First-principles data

HfCl4 adsorbed on a full inhibitor layer of butanethiol (bound by BuSH + NH2* → C4H9S* + NH3; 3.8 per nm²), less one molecule per cell, on monoclinic HfO2(001) (aminated, bridging NH2: 3.8 nm⁻², bridging OH: 3.8 nm⁻²) (1.06 nm² cell) was studied in transition-state theory on r2SCAN+rVV10 (remark: not checked against measurements; the slab has a lower form; with estimated vibrations), where its Arrhenius activation energy of molecular desorption at 250 °C equals 2.11 eV, its log10 A (s⁻¹), molecular desorption, 250 °C equals 17.9, its log10 k_des (k_des in s⁻¹) for desorption of the intact molecule at 150 °C equals -7.3, its log10 k_des (k_des in s⁻¹) for desorption of the intact molecule at 250 °C equals -2.5 and its log10 k_des (k_des in s⁻¹) for desorption of the intact molecule at 350 °C equals 0.8.
The reaction NiCp2 → Ni(C5H5)* + C5H5* (NiCp2 = bis(cyclopentadienyl)nickel) at a full inhibitor layer of butanethiol (bound by BuSH → C4H9S* + ½ H2; 5.6 per nm²) on clean TiN(100) (1.78 nm² cell, gas at 10 Pa) was studied in transition-state theory on rev-vdW-DF2//r2SCAN+rVV10 (remark: not checked against measurements; from a constrained structure, not a true saddle; the inhibitors move aside, over an unknown barrier; the reference layer relaxed to a lower form; with estimated vibrations), where its log10 of the rate constant from the adsorbed state in s⁻¹ at 250 °C equals -51.9.
Tetrakis(dimethylamido)hafnium adsorbed on a full inhibitor layer of (dimethylamino)dimethyl(octyl)silane (bound by SiMe2(nOct)(NMe2) → SiC11H26N* + CH3*; 1.3 per nm²) on W(110) (clean surface) (1.48 nm² cell) was studied in r2SCAN+rVV10 (remark: not checked against measurements), where its energy of molecular adsorption, with negative values meaning bound equals -0.75 eV.
The reaction Cl* + HfCp(NMe2)3 → NMe2* + Hf(C5H5)Cl(NMe2)2 (HfCp(NMe2)3 = (cyclopentadienyl)tris(dimethylamido)hafnium) on Cl-terminated α-cristobalite SiO2(101) (4.9 Cl/nm²) (1.63 nm² cell, gas at 10 Pa) was studied in transition-state theory on ωB97M-V//r2SCAN+rVV10 (remark: r2SCAN+rVV10 missed its lab check on sticking probabilities; a lower path may exist), where its log10 of the net rate per site in s⁻¹ at 150 °C, ignoring competing reactions equals -6.3, its log10 of the net rate per site in s⁻¹ at 250 °C, ignoring competing reactions equals -5.8, its log10 of the net rate per site in s⁻¹ at 350 °C, ignoring competing reactions equals -5.5 and its log10 of the net rate per site in s⁻¹ at 450 °C, ignoring competing reactions equals -5.3.
Within r2SCAN+rVV10, the reaction HfCp(NMe2)3 → Hf(NMe2)3* + C5H5* (HfCp(NMe2)3 = (cyclopentadienyl)tris(dimethylamido)hafnium) on Cu(100) (clean surface) (1.01 nm² cell) (remark: not checked against measurements) is found to have a final-state energy with products adsorbed, relative to reactants at infinite separation of -2.37 eV.
The reaction Ru(tmm)(CO)3 → Ru(tmm)(CO)2* + CO (Ru(tmm)(CO)3 = tricarbonyl(trimethylenemethane)ruthenium) at a full inhibitor layer of (dimethylamino)trimethylsilane (bound by SiMe3(NMe2) + H* → SiC3H9* + C2H7N; 3.3 per nm²) on Si0.5Ge0.5(100):OH,H with OH on Si and H on Ge in each dimer, alternating sides along the row (1.22 nm² cell, gas at 10 Pa) was studied in transition-state theory on ωB97M-V//r2SCAN+rVV10 (remark: not checked against measurements; from a constrained structure, not a true saddle; one random arrangement of the alloy; the final products' energy is unknown; with estimated vibrations), where its log10 of the net rate per site in s⁻¹ at 150 °C, ignoring competing reactions equals -70.1, its log10 of the net rate per site in s⁻¹ at 250 °C, ignoring competing reactions equals -57.1 and its log10 of the net rate per site in s⁻¹ at 350 °C, ignoring competing reactions equals -48.1.
The reaction [C4H6O2]H* + RuO4 → [C4H6O2]ORuO2(OH)* at a full inhibitor layer of butanoic acid (bound by nPrCOOH → C4H7O2* + ½ H2; 6.3 per nm²), less one molecule per cell, on bare Ru(0001) (1.57 nm² cell) was studied in r2SCAN+rVV10 (remark: not checked against measurements; an unconfirmed saddle), where its transition-state energy relative to the separated reactants equals 0.57 eV.